At the GGA-PBE level, La2Ni2Cu4P5 (space group I4/mmm, no. 139) shows a total magnetic moment per atom of 0.00 μ_B/atom.